First-principles data

Crystal & Case & Method & Remark & Infrared intensity per cell, sum of the two in-plane polarizations [km/mol] \\
\hline
Q³ α-cristobalite SiO$_{2}$(101) surface (4.9 SiOH nm⁻²) & band of the Si-O stretch of OH bonded to Si (mixed with the motion of the slab's own bonds; bend of OH bonded to Si; the lower in wavenumber of 2 such; one mode per cell) at the reacting site after the step O-HfI3* + H2S → O-HfI2(SH)* + HI (earlier: HfI4 binds at O-H and loses I as HI), cell area 1.6 nm² & PBEsol & not checked against measurements; the product may have lower forms; rough, from few k-points & 180 \\